DFT results

formula; case; method; remark; energy separation from the monolayer WSe₂ VBM up to the (+4/+2) transition level [eV]
O vacancy decorated with 2 H atoms in the interfacial region of amorphous Al₂O₃ on monolayer WSe₂; 1.7 Å into the amorphous Al2O3 from interface 1; r2SCAN+rVV10; "one site in one model; one charge is only metastable; the passivant doesn't stay bonded at the defect; a nearby site is lower; a lower state of another sort isn't counted; includes a wider rearrangement of the stack; an unsure charge correction; the same calculation in HSE06 missed its lab check"; -0.51